First-principles data

At the HSEsol level, Ta4WRu3 (I4/mmm) shows a calculated band gap of 0.00 eV.
At the r²SCAN level, Pb2Ge3 (R3m) shows a density of states within about 0.2 eV of the Fermi energy of 0.139 states/eV per atom.
At the MACE-MPA-0 (machine-learned potential) level, Cd2HgSe3 (Cc) (+0.75% biaxial strain in the (001) plane) shows a strain energy of 0.740 meV/atom and an average of the two in-plane principal stresses (tension taken as positive) of 0.516 GPa.
According to LDA, Sn2GeSi (R3m) has a formation energy of 0.12 eV atom⁻¹.
At the PBEsol+D3 level, wurtzite AlSb ((0001) plane strained biaxially by +0.75%) shows a strain energy of 1.062 meV/atom and an average of the two in-plane principal stresses (tension taken as positive) of 0.914 GPa.
At the HSE level, SrPdAl3 (I4mm) (shear strain of +3.38% between the [001] and [110] directions) shows a calculated band gap of 0.00 eV.
According to HSE, In2AlGaSe6 (P1) has a density ρ of 4.745 g/cm³, a mean nearest-neighbour distance of 2.413 Å, a lattice parameter along the a axis of 6.817 Å, a lattice parameter b of 6.920 Å, a c-axis lattice parameter of 7.058 Å and a mean Al–neighbor distance (4 nearest neighbors) of 2.408 Å.
At the r²SCAN level, SnGe2Si3N8 (R-3m) shows a formation energy of -0.48 eV atom⁻¹.